Computed values

We ran r2SCAN on La<sub>2</sub>Pt<sub>3</sub>AuAs<sub>4</sub> (P-4m2, tetragonal) and found that its Im ε<sub>inter</sub> at ħω = 3 eV is 13 and its Im ε<sub>inter</sub> at ħω = 5 eV is 8.3.
When SrPt<sub>3</sub>Au<sub>2</sub> (P6/mmm, hexagonal) is calculated with r2SCAN, the electronic DOS at the Fermi energy is 0.51 per eV per atom.